DFT results

crystal, symmetry, method, result
BaCa₂C₃N₆, C2/m, DFT (PBEsol), average distance between Ca and its 6 nearest neighbours 2.462 angstrom; average distance between Ba and its 6 nearest neighbours 2.754 angstrom
ordered CaHf₀.₅Zr₀.₅N₂, P2/m, HSE06 hybrid DFT, average distance between Ca and its 6 nearest neighbours 2.485 angstrom
Ca2Sn3O8, C2/m, r2SCAN meta-GGA, average distance between Ca and its 6 nearest neighbours 2.403 angstrom